DFT results

formula & symmetry & case & theory & remark & γ$_{surf}$ [J/m²] \\
\hline
WMo (0 1 0) surface & #65 & d$_{slab}$ = 11.1 Å & PW91 & doubtful: it includes the strain energy of another functional's geometry & 2.95 \\
IrCoSi$_2$ (1 0 0) surface & #4 & d$_{slab}$ = 13.7 Å & revPBE & doubtful: it includes the strain energy of another functional's geometry & 2.18 \\
Cs$_2$NaBr$_3$ (11-20) surface & #164 & d$_{slab}$ = 9.5 Å & PBE & doubtful: it includes the strain energy of another functional's geometry & 0.10 \\
AgInTe2 & I-42d & (110) surface, 6.7 Å film & LDA & - & 0.36 \\